With r2SCAN meta-GGA, we obtain for RhMgNaH6 [#216] a gap slope with pressure of -33.0 meV/GPa, a calculated gap slope with log volume of 1.79 eV, a calculated least direct gap slope with log volume of -0.44 eV and a hydrostatic bulk modulus of 54.3 GPa. With r2SCAN meta-GGA, we obtain for LiSrInF6 [P312] a mean electron mass of 0.64 electron masses.